Calculations on neutral B at an interstitial site in MoAs₂ [I4/mmm] (supercell size: 27 atoms) with PBE+D3(BJ) yield a maximum host-atom displacement of 0.225 Å. Calculations on Sc2InGa2N5 [Cm] with r2SCAN+D3(BJ) yield a m_e* of 0.22 mₑ.